Computed values

orthorhombic Zr₆AlGaN₂ in Amm2 by r2SCAN-L (remark: doubtful: it includes the strain energy of another functional's geometry) -> mixing enthalpy with respect to Cmcm Zr₃AlN and Cmcm Zr₃GaN -0.145 meV atom⁻¹